Calculations on orthorhombic RhAg2Sc3Ge3 [No. 38] with HSE06 (remark: doubtful: the cell and its end members may not have kept one structure) yield an energy of mixing from ScRhGe and ScAgGe in the P-62m structure of 35.87 meV/atom.